Task: estimate the rev-vdW-DF2 result for trigonal SnReSe₄ in P3m1, no. 156 (0.5 GPa).
Answer: change in volume -1.461 %